Ga2Al4P3Sb3 (P-4m2), P-4m2 order with 22% unlike pairs / TASK / hole mass (harmonic mean over directions): 0.253 m_e
CO2 (P42/mnm), at 0.5 GPa / rVV10 / calculated smallest direct gap: 6.771 eV
ordered Sn₀.₅Ge₀.₂₅Si₀.₂₅ (R3̄m), (112̄0) in-plane biaxial strain of +2.4%, no out-of-plane cell relaxation / PET-OMat-S (machine-learned potential) / energy relative to the unstrained cell: 11.06 meV/atom / mean in-plane stress, positive in tension: 2.422 GPa
ordered MgHf₀.₅Zr₀.₅N₂ (P2/m) / DFT-r2SCAN / bulk modulus: 193 GPa